{"formula": "TaWS3Te", "sg": "P3m1", "case": "neutral W interstitial, 24-atom cell", "xc": "r2SCAN+rVV10", "density of states N(E) averaged over approximately E_F ± 0.4 eV [states/eV per atom]": 0.350}
{"formula": "MoTaS2Se2", "sg": "P-6m2", "case": "I substituting for S, 1 in 8", "xc": "PBE+D3(BJ)", "density of states N(E) averaged over approximately E_F ± 0.4 eV [states/eV per atom]": 0.278}
{"formula": "monoclinic W2Nb2CN3", "sg": "Pm", "case": "point defect Mo_W (next to 2 C and 4 N), on 1 of 6 sublattice sites", "xc": "PBE", "density of states N(E) averaged over approximately E_F ± 0.4 eV [states/eV per atom]": 0.223}
{"formula": "Co3NiFe4", "sg": "Im-3m", "case": "Zn substituting for Ni, 1 in 4", "xc": "PBE", "density of states N(E) averaged over approximately E_F ± 0.4 eV [states/eV per atom]": 0.892, "spin polarization P close to the Fermi level [%]": -64.13, "M_tot per cell [μB]": 66.95, "max. atomic spin moment m_s [μB]": 2.774}
{"formula": "trigonal Ge7C", "sg": "P3m1", "case": "point defect P_Ge (site 5 of 7), on 1 of 28 sublattice sites", "xc": "PBEsol", "density of states N(E) averaged over approximately E_F ± 0.4 eV [states/eV per atom]": 0.162}
{"formula": "monoclinic ordered Pt2Ge0.25Si0.75", "sg": "C2/m", "xc": "WC", "density of states N(E) averaged over approximately E_F ± 0.4 eV [states/eV per atom]": 0.273}
{"formula": "orthorhombic ordered W0.5Mo0.5Pt", "sg": "Pmm2", "xc": "AM05", "density of states N(E) averaged over approximately E_F ± 0.4 eV [states/eV per atom]": 0.650}
{"formula": "MoVS2Te2", "sg": "P3m1", "xc": "r2SCAN+D3(BJ)", "density of states N(E) averaged over approximately E_F ± 0.4 eV [states/eV per atom]": 0.211, "spin polarization P close to the Fermi level [%]": -21.56, "max. atomic spin moment m_s [μB]": 0.815}
{"formula": "tetragonal BiPd4Ba2As3", "sg": "I4mm", "xc": "PBEsol", "density of states N(E) averaged over approximately E_F ± 0.4 eV [states/eV per atom]": 0.544, "enthalpy of mixing ΔH_mix from the P4/mmm end members BaPd2As2 and BaPd2Bi2 [meV atom⁻¹]": 22.32}
{"formula": "Nb4V2C3", "sg": "C2/m", "xc": "r²SCAN", "density of states N(E) averaged over approximately E_F ± 0.4 eV [states/eV per atom]": 0.505}
{"formula": "Mo3TaSe8", "case": "point defect Sb_Mo (site 2 of 3) in a sheet, on 1 of 9 sublattice sites", "xc": "PBEsol", "density of states N(E) averaged over approximately E_F ± 0.4 eV [states/eV per atom]": 0.337}
{"formula": "tetragonal TaNb2CN2", "sg": "I4mm", "case": "point defect P_N (next to 2 Nb and 4 Ta), on 1 of 10 sublattice sites", "xc": "PBEsol", "density of states N(E) averaged over approximately E_F ± 0.4 eV [states/eV per atom]": 0.412}
{"formula": "monoclinic Al2FeB6", "sg": "C2/m", "xc": "PBE", "density of states N(E) averaged over approximately E_F ± 0.4 eV [states/eV per atom]": 0.241, "spin polarization P close to the Fermi level [%]": -20.14, "max. atomic spin moment m_s [μB]": 2.045}
{"formula": "orthorhombic BaGe", "sg": "Cmcm", "case": "point defect K_Ba, on 1 of 16 sublattice sites", "xc": "LDA", "density of states N(E) averaged over approximately E_F ± 0.4 eV [states/eV per atom]": 0.428}
{"formula": "eta-Zn2Mg", "sg": "P6_3/mmc", "case": "point defect In_Mg, on 1 of 12 sublattice sites", "xc": "PBEsol", "density of states N(E) averaged over approximately E_F ± 0.4 eV [states/eV per atom]": 0.268}
{"formula": "tetragonal PtRu", "sg": "P4/mmm", "case": "point defect Ag_Ru, doped at 1 in 16, biaxially strained by -1.6% in the (001) plane", "xc": "PBEsol", "density of states N(E) averaged over approximately E_F ± 0.4 eV [states/eV per atom]": 1.238}